Calculated properties

Au5 Ca4 In1 (110) surface (P4/mmm, tetragonal), 10.1 Å film / HISS (remark: doubtful) / DOS within ~0.2 eV of E_F: 0.535 states/eV per atom
D022 NbAl₃ / DFT-PBEsol / DOS within ~0.2 eV of E_F: 0.157 states/eV per atom / average band velocity magnitude at E_F: 2.985 10⁵ m/s
ZrCl (P-3m1) / r²SCAN+SOC / DOS within ~0.2 eV of E_F: 0.541 states/eV per atom / average band velocity magnitude at E_F: 2.468 10⁵ m/s
Al2 Au1 Zr2 (100) surface (P4/mbm, tetragonal), 16.4 Å film / r²SCAN+SOC / DOS within ~0.2 eV of E_F: 0.452 states/eV per atom
Co1 Ru1 Sc4 (100) surface (I422, tetragonal), 12.5 Å film / DFT-r2SCAN / DOS within ~0.2 eV of E_F: 0.750 states/eV per atom
Mo4 Nb1 Ti1 (Cmmm, orthorhombic) / DFT-PBEsol / DOS within ~0.2 eV of E_F: 0.577 states/eV per atom / Hill shear modulus: 103.0 GPa / VRH Young's modulus: 268.8 GPa / ν_H: 0.305 / longitudinal wave velocity of the polycrystalline aggregate: 6.289 km/s / transverse acoustic velocity v_T in polycrystalline form: 3.330 km/s
Mg1 Rh1 Zn1 Zr1 (110) surface (F4̄3m, cubic), 4.5 Å film / DFT-PBEsol / DOS within ~0.2 eV of E_F: 1.109 states/eV per atom
As1 Rh1 Sr1 (P6₃/mmc, hexagonal) / DFT-r2SCAN / DOS within ~0.2 eV of E_F: 0.849 states/eV per atom
Al2 Ni2 Sc1 (P4/nmm, tetragonal) / DFT-PBEsol / DOS within ~0.2 eV of E_F: 0.640 states/eV per atom / C11: 109.3 GPa / C12: 140.4 GPa / C13: 109.8 GPa / C33: 164.1 GPa / C44: 45.35 GPa
Al3 Rh1 (0001) surface (P6₃/mmc, hexagonal), 7.7 Å film / DFT-r2SCAN / DOS within ~0.2 eV of E_F: 0.560 states/eV per atom
Au2 Cu1 (001) surface (I4/mmm, tetragonal), 21.9 Å film / AM05 / DOS within ~0.2 eV of E_F: 0.259 states/eV per atom
Al1 B1 Ta1 (100) surface (Cmcm, orthorhombic), 8.2 Å film / DFT-r2SCAN / DOS within ~0.2 eV of E_F: 0.632 states/eV per atom
Ir2 Rh1 Te6 (100) surface (C2/m, monoclinic), 10.0 Å film / DFT-r2SCAN / DOS within ~0.2 eV of E_F: 0.470 states/eV per atom
Sc3CuO (Cmcm), (110) surface, 6.3 Å film / HISS / DOS within ~0.2 eV of E_F: 0.540 states/eV per atom
Sr2Pd2Bi3 (C2/m), (100) surface, 10.6 Å film / DFT-r2SCAN / DOS within ~0.2 eV of E_F: 0.254 states/eV per atom
Co1 Hf1 Si1 (100) surface (I4/mmm, tetragonal), 9.2 Å film / mBEEF / DOS within ~0.2 eV of E_F: 0.691 states/eV per atom
Ir2In5, (001) film, about 11 Å thick, with La for the outermost In / DFT-PBEsol / DOS within ~0.2 eV of E_F: 0.401 states/eV per atom
Ru1 Ti5 (101̄0) surface (P6₃/mmc, hexagonal), 14.1 Å film / r²SCAN+SOC / DOS within ~0.2 eV of E_F: 1.356 states/eV per atom
Mn1 Ni2 (101) surface (I4₁/amd, tetragonal), 10.4 Å film / DFT-PBEsol / DOS within ~0.2 eV of E_F: 1.069 states/eV per atom / maximum spin magnetic moment on a single atom: 3.828 Bohr magnetons
In2AsSb (C2/m) / DFT (LDA) / DOS within ~0.2 eV of E_F: 0.558 states/eV per atom
O1 Sc3 (R3̄c, rhombohedral) / SG4 / DOS within ~0.2 eV of E_F: 1.132 states/eV per atom
Nb5 Ta3 (110) surface (P4/mmm, tetragonal), 6.9 Å film / DFT-PBEsol (remark: doubtful) / DOS within ~0.2 eV of E_F: 1.176 states/eV per atom
Co1 Fe5 Mn2 (112̄0) surface (P3m1, trigonal), 4.9 Å film / HISS (remark: doubtful: the cells may differ in a second way, such as a distortion that only some of them made, so their differences needn't come from the stated change) / DOS within ~0.2 eV of E_F: 0.156 states/eV per atom / near-E_F spin polarization: 40.03 % / maximum spin magnetic moment on a single atom: 4.064 Bohr magnetons
Ag1 La3 Mg2 (110) surface (P4/mmm, tetragonal), 11.0 Å film / DFT-PBEsol / DOS within ~0.2 eV of E_F: 1.152 states/eV per atom
Cu1 H2 Ti2 (100) surface (I4/mmm, tetragonal), 6.2 Å film / DFT-HSE06 / DOS within ~0.2 eV of E_F: 0.336 states/eV per atom
Al1 In8, slab cut parallel to the (100) plane, about 10 Å thick, with Ga for the outermost In / optB88-vdW / DOS within ~0.2 eV of E_F: 0.447 states/eV per atom
Au1 Ni1 Zn3 (010) surface (P2₁/m, monoclinic), 7.3 Å film / DFT-HSE06 / DOS within ~0.2 eV of E_F: 0.301 states/eV per atom
Cu1 In1 Pd2 (100) surface (I4/mmm, tetragonal), 10.1 Å film / vdW-DF3-opt1 (remark: doubtful) / DOS within ~0.2 eV of E_F: 0.378 states/eV per atom
Ca1 Ni5 Sc4 (110) surface (P4/mmm, tetragonal), 4.5 Å film / DFT (LDA) / DOS within ~0.2 eV of E_F: 0.791 states/eV per atom
Ni5 Sn1 (Cmmm, orthorhombic) / PBEsol+SOC / DOS within ~0.2 eV of E_F: 1.385 states/eV per atom / maximum spin magnetic moment on a single atom: 0.001 Bohr magnetons
Pd5 Rh1 (110) surface (P4/mmm, tetragonal), 5.8 Å film / DFT-HSE06 (remark: doubtful) / DOS within ~0.2 eV of E_F: 0.972 states/eV per atom
O2 Sn1 V1 (112̄0) surface (R3̄m, rhombohedral), 6.1 Å film / DFT-PBEsol (remark: doubtful: the cells may be in different spin or electronic states, so their differences needn't come from the stated change) / DOS within ~0.2 eV of E_F: 0.463 states/eV per atom / near-E_F spin polarization: 34.22 % / maximum spin magnetic moment on a single atom: 1.217 Bohr magnetons